When gaseous Ta(iPr)F4 (name: tetrafluoro(isopropyl)tantalum) is calculated with G0W0@ωB97X-D3(BJ)//ωB97X-D3(BJ) (remark: not checked against measurements), the IE of occupied level 1, numbered from the top with degenerate levels merged is 10.6 eV, the IE of occupied level 2, numbered from the top with degenerate levels merged is 13.0 eV, the IE of occupied level 3, numbered from the top with degenerate levels merged is 14.2 eV, the IE of occupied level 4, numbered from the top with degenerate levels merged is 14.5 eV, the IE of occupied level 5, numbered from the top with degenerate levels merged is 14.8 eV and the IE of occupied level 6, numbered from the top with degenerate levels merged is 14.9 eV. We ran G0W0@ωB97X-D3(BJ)//ωB97X-D3(BJ) on gaseous CH2C≡CH (name: propargyl radical) (remark: not checked against measurements) and found that its IE of occupied level 1, numbered from the top with degenerate levels merged is 8.7 eV, its IE of occupied level 2, numbered from the top with degenerate levels merged is 10.8 eV, its IE of occupied level 3, numbered from the top with degenerate levels merged is 11.4 eV, its IE of occupied level 4, numbered from the top with degenerate levels merged is 12.4 eV, its IE of occupied level 5, numbered from the top with degenerate levels merged is 15.8 eV and its IE of occupied level 6, numbered from the top with degenerate levels merged is 16.3 eV.